DFT results

RhNaTe2 (R-3m) by DFT (r2SCAN) -> lowest optical phonon frequency at Γ (imaginary shown as negative) 96.48 cm^-1